First-principles data

Task: estimate the r2SCAN+rVV10 result for the (001) face of orthorhombic Ru₃Rh₂CoAl₆ intermetallic (No. 71) (18.8-Å-thick slab).
Answer: surface energy γ 2.67 J m⁻²

Task: estimate the r2SCAN result for the (100) face of tetragonal Pd₅Zn₂Al intermetallic (No. 139) (6.0-Å-thick slab).
Answer: surface energy γ 1.55 J m⁻²

Q: What does MACE-MPA-0 (machine-learned potential) give for the (110) face of cubic CaPtPdIn intermetallic (No. 216) (9.4-Å-thick slab)?
A: The surface energy γ is 0.61 J m⁻².

Task: estimate the HISS result for the (110) surface of FePt5Zn4 (P4/mmm) (7.9 Å film) (remark: doubtful: it includes the strain energy of another functional's geometry).
Answer: surface energy γ 1.85 J m⁻²

Task: estimate the HISS result for the (010) surface of SrZnSn2 (P21/m) (9.0 Å film) (remark: doubtful: it includes the strain energy of another functional's geometry).
Answer: surface energy γ 0.59 J m⁻²

Q: What does HISS give for the (10-10) surface of Bi2AsTe (R-3m) (7.8 Å film) (remark: doubtful: it includes the strain energy of another functional's geometry)?
A: The surface energy γ is 0.27 J m⁻².

Q: What does HSE06 give for the hexagonal Sc₂SbSe(112̄0) surface (No. 187) (5.9-Å-thick slab) (remark: doubtful: it includes the strain energy of another functional's geometry)?
A: The surface energy γ is 1.02 J m⁻².

Q: What does rev-vdW-DF2 give for the tetragonal ordered Hf₀.₈Ti₀.₂C(100) surface (No. 87) (3.6-Å-thick slab) (remark: doubtful: it includes the strain energy of another functional's geometry)?
A: The surface energy γ is 2.85 J m⁻².